{"formula": "OH-bearing amorphous InGaZnO4 in reconstructed form, with OH exchanged for Br at 3.4 per nm²", "case": "recoil ejection of Zn from the surface, outward normal kick of 13.34 eV, Zn site with 3 Zn-O and 1 Zn-Br bonds to the surface, 1.80 Å down from the uppermost atom, 1.16 nm² surface cell at 0 K, one trajectory", "xc": "r2SCAN molecular dynamics", "remark": "a learned potential made the glass", "rise of the Zn (at 73.02 fs) [Å]": 3.53, "rise of the Zn (at 89.52 fs) [Å]": 4.04, "rise of the Zn (at 109.02 fs) [Å]": 4.53, "rise of the Zn (at 136.02 fs) [Å]": 5.02, "rise of the Zn (at 175.02 fs) [Å]": 5.52, "rise of the Zn (at 235.02 fs) [Å]": 6.01}